1. an O vacancy near the interface of Al2O3 on GaN(0001), 4.8 Å into the amorphous Al2O3 from interface 1, the Ga face, (0001), of GaN against Al2O3: TASK (remark: one site in one model; a lower state of another sort isn't counted; a lower structure may be missing; the same calculation in HSE06 missed its lab check) Fermi level position above the GaN VBM where the stable charge state changes between +2 and 0 1.43 eV